{"formula": "orthorhombic Ba2MgP2", "sg": "#36", "xc": "r²SCAN+rVV10", "electron density of states mass [m_e]": 0.55, "effective density of conduction states at 300 K [per cm³]": 1e+19, "distance to the next conduction band [eV]": 0.67, "hole mass [m_e]": 0.83, "hole density of states mass [m_e]": 0.86, "effective density of valence states at 300 K [per cm³]": 2e+19}
{"formula": "Tl2Hg2PtBr8", "sg": "C2/m", "xc": "r²SCAN+rVV10", "volume [Å³ per atom]": 30.1}
{"formula": "rhombohedral Pd2BiAs", "sg": "#166", "xc": "DFT (r2SCAN)", "permittivity at 633 nm (ε1)": -13, "permittivity at 633 nm (ε2)": 22}
{"formula": "orthorhombic C6H6FN", "sg": "#29", "xc": "r²SCAN+rVV10", "nearest neighbours (H–N) [Å]": 1.01, "nearest neighbours (C–H) [Å]": 1.08, "nearest neighbours (C–F) [Å]": 1.36, "nearest neighbours (C–N) [Å]": 1.38}
{"formula": "γ-anhydrous sodium tetraborate", "xc": "r²SCAN + spin-orbit coupling", "valence spin splitting [meV]": 0.00, "valence spin splitting coefficient α [eV Å]": 0.00, "conduction spin splitting [meV]": 0.00, "conduction spin splitting coefficient α [eV Å]": 0.00}
{"formula": "cubic Ba2MgRhO6", "sg": "#225", "xc": "DFT (r2SCAN)", "net magnetic moment [μB per atom]": 0.00}
{"formula": "Cu2CoF9", "sg": "C2/m", "xc": "r²SCAN+U shifted to the HSE06 gap", "onset of direct absorption at 1 per μm [eV]": 3.14, "calculated onset above band gap [eV]": 0.35, "onset of direct absorption at 10 per μm [eV]": 3.39, "direct absorption at 589 nm [per μm]": 0.00, "efficiency of an ideal solar cell 0.5 μm thick by direct absorption [%]": 3.3}
{"formula": "triclinic InCr(BF4)F2", "sg": "#1", "xc": "hybrid DFT (HSE06)", "calculated least direct gap [eV]": 3.81}
{"formula": "monoclinic La2Cu2As3O", "sg": "#11", "xc": "DFT (r2SCAN)", "states at the Fermi level per eV per atom of its element (La 5d)": 0.25, "states at the Fermi level per eV per atom of its element (La 4f)": 0.089, "states at the Fermi level per eV per atom of its element (Cu 3d)": 0.37, "states at the Fermi level per eV per atom of its element (As 4s)": 0.018, "states at the Fermi level per eV per atom of its element (As 4p)": 0.69, "states at the Fermi level per eV per atom of its element (O 2p)": 0.065}
{"formula": "hexagonal Pd6Sn2S", "sg": "#189", "xc": "DFT (r2SCAN)", "states at the Fermi level per eV per atom of its element (Pd 4d)": 0.21, "states at the Fermi level per eV per atom of its element (Sn 5s)": 0.053, "states at the Fermi level per eV per atom of its element (Sn 5p)": 0.30, "states at the Fermi level per eV per atom of its element (S 3p)": 0.38}
{"formula": "monoclinic C3H11AlOSi", "sg": "#15", "xc": "r²SCAN+rVV10 shifted to the HSE06 gap", "refractive index at 589 nm (along b)": 1.56, "refractive index at 589 nm (nearly perpendicular to the bc plane)": 1.56, "refractive index at 589 nm (at 4° from c)": 1.58}
{"formula": "cubic K4U3NbO12", "sg": "#229", "xc": "r²SCAN+U", "mean Bader basin volume (K) [Å³]": 17.7, "mean Bader basin volume (U) [Å³]": 15.1, "mean Bader basin volume (Nb) [Å³]": 9.3, "mean Bader basin volume (O) [Å³]": 14.8}